First-principles data

crystal	system	functional	remark	ε$_{xx}$^∞ (x ⊥ c)	optical dielectric constant along the c-axis
wurtzite GaN with Zn on 8.33% of the cation sites and Zr on 8.33% of the cation sites	(0001) film at +2% biaxial strain, one quasi-random Ga40Zn4Zr4N48 cell	r2SCAN+rVV10	this method missed its lab check	5.90	6.00
Mg-W co-doped wurtzite GaN with 12.5% Mg and 4.17% W on the cation sites	unstressed, disorder represented by a single Ga$_{40}$Mg$_{6}$W$_{2}$N$_{48}$ quasirandom cell	LDA	the same calculation in r2SCAN+rVV10 missed its lab check	5.95	6.28
wurtzite-type ZnO with cobalt substituted on 33.3% of the cation sites	unstressed, disorder represented by a single Zn$_{32}$Co$_{16}$O$_{48}$ quasirandom cell	HSE06	the same calculation in r2SCAN+rVV10 missed its lab check; an electronic state is unsure	3.85	3.89
wurtzite Zn0.67Mg0.33O with Sc on 12.5% of the cation sites and compensating vacancies on 6.25% of the cation sites	stress-free, one quasi-random Zn23Mg16Sc6O48 cell	r2SCAN+rVV10	this method missed its lab check	3.53	3.59